Relaxed structures from a DFT study of the reaction O-Co(C5H5)* + H2S → O-Co(SH)* + CpH (co-reactant's ligand exchange; following O-H* + CoCp2 → O-Co(C5H5)* + CpH; the grafted Co is bonded to one O and one OH of the surface) on α-cristobalite SiO2(101) with 4.9 single silanols per nm²

They can include metastable forms and reference structures, such as a clean host or a free molecule. Learned potentials proposed many of the starting structures, and made any amorphous part.

A slab (CoH16O64SSi32, net moment 1 μB), relaxed in r2SCAN+rVV10 with the first 40 atoms held:
114
Lattice="12.8567 0 0 -2.0524 12.6918 0 0 0 25" pbc="T T F"
H 7.08 2.814 6
H 3.353 5.987 6
H -0.375 9.16 6
H 8.755 12.333 6
H 1.73 0.184 6.474
H 10.859 3.357 6.474
H 7.132 6.53 6.474
H 3.405 9.703 6.474
O 5.86 1.102 7.332
O 2.133 4.275 7.332
O 11.262 7.448 7.332
O 7.535 10.621 7.332
Si 6.589 2.542 7.355
Si 2.862 5.715 7.355
Si -0.866 8.888 7.355
Si 8.264 12.061 7.355
Si 2.254 0.294 7.843
O 9.266 0.518 7.774
Si 11.383 3.467 7.843
O 5.539 3.691 7.774
Si 7.656 6.64 7.843
O 1.812 6.864 7.774
Si 3.929 9.813 7.843
O 10.942 10.037 7.774
O 0 2.816 7.898
O 9.129 5.989 7.898
O 5.402 9.162 7.898
O 1.675 12.335 7.898
Si 5.232 0.017 8.345
O 2.383 1.84 8.29
Si 1.505 3.19 8.345
O 11.512 5.013 8.29
Si 10.634 6.363 8.345
O 7.785 8.186 8.29
Si 6.907 9.536 8.345
O 4.058 11.358 8.29
O 7.806 2.577 8.414
O 4.078 5.75 8.414
O 0.351 8.923 8.414
O 9.48 12.096 8.414
Si 9.107 1.721 8.848
Si 10.779 11.239 8.85
O 10.408 2.675 8.865
Si 5.375 4.893 8.86
O 6.681 5.844 8.864
Si 1.646 8.065 8.854
O 2.955 9.015 8.865
O -0.774 12.193 8.863
O 5.285 0.633 9.837
O 1.54 3.834 9.822
O 10.634 7 9.827
O 6.953 10.15 9.836
O 8.92 1.144 10.348
O 1.413 7.504 10.349
O 10.566 10.674 10.344
O 5.17 4.344 10.368
O 0.08 2.156 11.208
O 5.522 8.441 11.236
O 1.759 11.627 11.2
Si 4.589 0.348 11.259
Si 0.871 3.57 11.26
O 9.19 5.342 11.26
Si 9.981 6.757 11.281
Si 6.303 9.857 11.277
O 3.584 1.56 11.595
O -0.147 4.769 11.608
O 8.974 7.967 11.641
O 5.269 11.07 11.598
Si 9.415 1.364 11.872
Si 5.634 4.515 11.914
Si 1.898 7.686 11.883
Si 11.069 10.879 11.869
O 10.881 0.751 12.122
O 7.115 3.91 12.12
O 3.373 7.054 12.054
O -0.33 10.228 12.066
O -1.639 12.445 12.247
O 9.495 2.921 12.267
O 2.025 9.239 12.307
O 5.748 0.332 12.413
Si 12.431 1.125 12.358
O 2.03 3.552 12.388
Si 8.655 4.3 12.387
O 5.719 6.065 12.364
O 11.157 6.756 12.386
Si 4.899 7.459 12.375
O 7.425 9.899 12.435
Si 1.2 10.636 12.379
Si 3.341 2.674 12.749
Si 5.071 12.236 12.683
O 8.365 0.547 12.81
O 4.607 3.675 12.844
Si -0.393 5.886 12.759
O 0.879 6.882 12.847
Si 8.79 9.089 12.804
O 10.012 10.14 12.834
O -0.212 1.825 13.815
O 5.097 8.265 13.769
O 1.436 11.397 13.779
O 8.816 4.959 13.861
O 3.009 1.904 14.146
H 3.193 0.954 14.163
H 0.683 1.773 14.178
H 9.715 5.073 14.197
O -0.741 5.158 14.169
O 4.827 11.474 14.164
H -0.429 4.255 14.296
O 8.702 8.436 14.276
H 5.335 10.65 14.264
H 8.194 7.628 14.387
H 4.404 8.308 14.455
Co 2.952 11.107 14.74
S 3.192 9.425 16.09
H 4.345 9.796 16.684

A slab (CoH16O64SSi32, net moment 3 μB), relaxed in r2SCAN+rVV10 with the first 40 atoms held:
114
Lattice="12.8567 0 0 -2.0524 12.6918 0 0 0 25" pbc="T T F"
H 7.08 2.814 6
H 3.353 5.987 6
H -0.375 9.16 6
H 8.755 12.333 6
H 1.73 0.184 6.474
H 10.859 3.357 6.474
H 7.132 6.53 6.474
H 3.405 9.703 6.474
O 5.86 1.102 7.332
O 2.133 4.275 7.332
O 11.262 7.448 7.332
O 7.535 10.621 7.332
Si 6.589 2.542 7.355
Si 2.862 5.715 7.355
Si -0.866 8.888 7.355
Si 8.264 12.061 7.355
Si 2.254 0.294 7.843
O 9.266 0.518 7.774
Si 11.383 3.467 7.843
O 5.539 3.691 7.774
Si 7.656 6.64 7.843
O 1.812 6.864 7.774
Si 3.929 9.813 7.843
O 10.942 10.037 7.774
O 0 2.816 7.898
O 9.129 5.989 7.898
O 5.402 9.162 7.898
O 1.675 12.335 7.898
Si 5.232 0.017 8.345
O 2.383 1.84 8.29
Si 1.505 3.19 8.345
O 11.512 5.013 8.29
Si 10.634 6.363 8.345
O 7.785 8.186 8.29
Si 6.907 9.536 8.345
O 4.058 11.358 8.29
O 7.806 2.577 8.414
O 4.078 5.75 8.414
O 0.351 8.923 8.414
O 9.48 12.096 8.414
Si 9.106 1.72 8.85
O 10.408 2.674 8.865
Si 5.376 4.893 8.859
O 6.681 5.844 8.864
Si 1.647 8.065 8.853
O 2.955 9.015 8.865
Si 10.78 11.239 8.85
O -0.774 12.194 8.862
O 5.283 0.642 9.831
O 1.538 3.831 9.824
O 10.632 6.998 9.828
O 6.953 10.151 9.835
O 1.414 7.506 10.35
O 10.579 10.673 10.346
O 8.916 1.144 10.35
O 5.169 4.346 10.368
O 0.064 2.165 11.213
O 5.521 8.445 11.237
O 1.756 11.636 11.19
Si 4.584 0.359 11.252
Si 0.864 3.573 11.262
O 9.193 5.338 11.266
Si 9.979 6.757 11.282
Si 6.299 9.864 11.275
O 3.574 1.569 11.583
O -0.145 4.781 11.606
O 8.97 7.967 11.64
O 5.261 11.074 11.59
Si 9.402 1.357 11.88
Si 5.631 4.516 11.914
Si 1.9 7.693 11.882
Si 11.074 10.885 11.873
O 10.871 0.748 12.129
O 7.11 3.912 12.123
O 3.372 7.057 12.057
O -0.322 10.247 12.091
O -1.645 12.453 12.246
O 9.483 2.914 12.277
O 2.034 9.247 12.301
O 5.743 0.35 12.401
Si 12.419 1.129 12.36
O 2.021 3.55 12.394
Si 8.651 4.297 12.392
O 5.716 6.066 12.366
O 11.155 6.763 12.388
Si 4.9 7.461 12.374
O 7.424 9.906 12.431
Si 1.215 10.649 12.378
Si 3.335 2.675 12.744
Si 5.049 12.232 12.683
O 8.353 0.535 12.816
O 4.599 3.678 12.842
Si -0.392 5.896 12.758
O 0.877 6.896 12.848
Si 8.788 9.093 12.8
O 10.013 10.141 12.831
O -0.221 1.826 13.819
O 5.1 8.276 13.764
O 1.491 11.394 13.778
O 8.812 4.959 13.865
H 3.215 0.948 14.148
O 3.013 1.894 14.138
O 4.778 11.452 14.145
H 0.675 1.773 14.178
H 9.711 5.072 14.201
O -0.736 5.165 14.169
H -0.424 4.262 14.293
O 8.698 8.441 14.273
H 5.322 10.655 14.258
H 8.206 7.622 14.378
H 4.453 8.257 14.491
Co 2.909 10.954 14.85
S 3.303 9.328 16.246
H 4.466 9.762 16.771

A slab (CoH16O64SSi32, net moment 3 μB), relaxed in r2SCAN+rVV10 with the first 40 atoms held:
114
Lattice="12.8567 0 0 -2.0524 12.6918 0 0 0 25" pbc="T T F"
H 7.08 2.814 6
H 3.353 5.987 6
H -0.375 9.16 6
H 8.755 12.333 6
H 1.73 0.184 6.474
H 10.859 3.357 6.474
H 7.132 6.53 6.474
H 3.405 9.703 6.474
O 5.86 1.102 7.332
O 2.133 4.275 7.332
O 11.262 7.448 7.332
O 7.535 10.621 7.332
Si 6.589 2.542 7.355
Si 2.862 5.715 7.355
Si -0.866 8.888 7.355
Si 8.264 12.061 7.355
Si 2.254 0.294 7.843
O 9.266 0.518 7.774
Si 11.383 3.467 7.843
O 5.539 3.691 7.774
Si 7.656 6.64 7.843
O 1.812 6.864 7.774
Si 3.929 9.813 7.843
O 10.942 10.037 7.774
O 0 2.816 7.898
O 9.129 5.989 7.898
O 5.402 9.162 7.898
O 1.675 12.335 7.898
Si 5.232 0.017 8.345
O 2.383 1.84 8.29
Si 1.505 3.19 8.345
O 11.512 5.013 8.29
Si 10.634 6.363 8.345
O 7.785 8.186 8.29
Si 6.907 9.536 8.345
O 4.058 11.358 8.29
O 7.806 2.577 8.414
O 4.078 5.75 8.414
O 0.351 8.923 8.414
O 9.48 12.096 8.414
Si 9.108 1.72 8.851
O 10.407 2.677 8.865
Si 5.378 4.895 8.856
O 6.681 5.848 8.863
Si 1.649 8.063 8.851
O 2.952 9.02 8.862
Si 10.779 11.236 8.855
O -0.777 12.194 8.862
O 1.505 3.846 9.812
O 10.644 7.009 9.822
O 6.964 10.185 9.814
O 5.227 0.629 9.854
O 1.455 7.458 10.334
O 10.578 10.655 10.348
O 8.927 1.147 10.354
O 5.196 4.352 10.369
O 0.049 2.192 11.246
Si 0.822 3.616 11.25
O 9.179 5.365 11.249
O 5.439 8.532 11.18
Si 6.253 9.928 11.225
Si 4.52 0.426 11.295
Si 9.965 6.782 11.263
O 1.64 11.738 11.291
O 5.232 11.155 11.504
O -0.202 4.823 11.575
O 8.946 7.993 11.587
O 3.598 1.691 11.67
Si 9.395 1.375 11.888
Si 5.654 4.587 11.908
Si 1.91 7.716 11.868
Si 11.048 10.869 11.887
O 3.388 7.115 12.135
O -0.362 10.225 12.15
O 10.858 0.775 12.176
O 7.117 3.967 12.176
O 2.026 9.285 12.181
O -1.684 12.442 12.23
O 9.476 2.937 12.265
O 5.779 6.157 12.281
Si 4.925 7.523 12.35
Si 12.419 1.136 12.387
O 1.991 3.668 12.357
Si 8.669 4.33 12.396
O 11.12 6.809 12.395
O 7.369 9.956 12.391
Si 1.179 10.65 12.435
O 5.693 0.359 12.456
Si -0.413 5.941 12.733
Si 8.708 9.107 12.743
Si 5.034 12.244 12.665
O 8.317 0.57 12.809
Si 3.312 2.843 12.789
O 0.863 6.929 12.821
O 9.959 10.121 12.83
O 4.589 3.834 12.86
O -0.178 1.8 13.849
O 5.153 8.297 13.778
O 8.924 5.006 13.854
O 1.475 11.21 13.891
O -0.765 5.217 14.149
H 4.911 10.464 14.093
O 4.734 11.421 14.079
H 0.732 1.767 14.178
O 2.902 2.224 14.221
H 9.833 4.962 14.183
H 6.043 8.207 14.151
O 8.344 8.382 14.154
H 8.751 7.53 14.345
H -0.315 4.393 14.362
Co 2.861 12.125 14.663
H 3.597 1.92 14.847
S 5.272 1.142 15.977
H 4.62 0.674 17.058

A slab (CoH16O64SSi32, net moment 3 μB), relaxed in r2SCAN+rVV10 with the first 40 atoms held:
114
Lattice="12.8567 0 0 -2.0524 12.6918 0 0 0 25" pbc="T T F"
H 7.08 2.814 6
H 3.353 5.987 6
H -0.375 9.16 6
H 8.755 12.333 6
H 1.73 0.184 6.474
H 10.859 3.357 6.474
H 7.132 6.53 6.474
H 3.405 9.703 6.474
O 5.86 1.102 7.332
O 2.133 4.275 7.332
O 11.262 7.448 7.332
O 7.535 10.621 7.332
Si 6.589 2.542 7.355
Si 2.862 5.715 7.355
Si -0.866 8.888 7.355
Si 8.264 12.061 7.355
Si 2.254 0.294 7.843
O 9.266 0.518 7.774
Si 11.383 3.467 7.843
O 5.539 3.691 7.774
Si 7.656 6.64 7.843
O 1.812 6.864 7.774
Si 3.929 9.813 7.843
O 10.942 10.037 7.774
O 0 2.816 7.898
O 9.129 5.989 7.898
O 5.402 9.162 7.898
O 1.675 12.335 7.898
Si 5.232 0.017 8.345
O 2.383 1.84 8.29
Si 1.505 3.19 8.345
O 11.512 5.013 8.29
Si 10.634 6.363 8.345
O 7.785 8.186 8.29
Si 6.907 9.536 8.345
O 4.058 11.358 8.29
O 7.806 2.577 8.414
O 4.078 5.75 8.414
O 0.351 8.923 8.414
O 9.48 12.096 8.414
Si 9.109 1.722 8.847
Si 1.645 8.063 8.848
O 10.408 2.677 8.865
Si 5.376 4.893 8.853
O 6.679 5.848 8.864
O 2.952 9.016 8.864
Si 10.783 11.237 8.854
O -0.775 12.197 8.861
O 1.527 3.854 9.808
O 10.637 7.012 9.822
O 6.938 10.155 9.835
O 5.248 0.631 9.852
O 8.941 1.14 10.348
O 1.407 7.462 10.324
O 10.611 10.658 10.349
O 5.187 4.317 10.35
O 0.095 2.168 11.213
Si 0.858 3.597 11.246
Si 4.556 0.382 11.289
O 9.199 5.379 11.275
Si 9.994 6.791 11.284
O 5.46 8.521 11.282
Si 6.295 9.902 11.286
O 1.738 11.659 11.264
O -0.176 4.783 11.591
O 8.989 8.004 11.638
O 5.281 11.137 11.601
O 3.591 1.607 11.686
Si 1.932 7.648 11.841
Si 9.459 1.39 11.861
Si 5.687 4.521 11.879
Si -1.739 10.871 11.877
O 3.403 6.995 11.982
O 10.91 0.754 12.134
O 7.154 3.887 12.09
O -0.292 10.211 12.122
O 9.557 2.95 12.225
O 2.091 9.207 12.218
O -1.602 12.445 12.219
O 2.033 3.625 12.349
O 5.81 6.085 12.264
Si 12.469 1.121 12.359
Si 8.685 4.307 12.38
O 11.176 6.796 12.384
Si 4.914 7.421 12.35
O 7.434 9.935 12.423
Si 1.257 10.59 12.416
O 5.726 0.339 12.457
Si -0.383 5.906 12.746
Si 5.1 12.292 12.691
O 8.381 0.618 12.816
Si 3.343 2.789 12.782
O 4.643 3.747 12.84
O 0.912 6.872 12.827
Si 8.798 9.126 12.8
O 10.035 10.158 12.837
O -0.157 1.801 13.82
O 8.82 4.922 13.871
O 5.09 7.989 13.863
O 1.569 11.182 13.861
H 4.646 8.809 14.093
H 0.742 1.756 14.176
O 2.947 2.19 14.232
H 9.709 5.088 14.207
O -0.733 5.187 14.161
O 4.838 11.579 14.178
H -0.378 4.305 14.316
O 8.688 8.483 14.275
H 8.012 7.819 14.429
Co 2.856 12.205 14.646
H 3.663 1.947 14.853
H 5.459 11.788 14.884
S 5.411 1.172 15.977
H 4.681 0.789 17.042
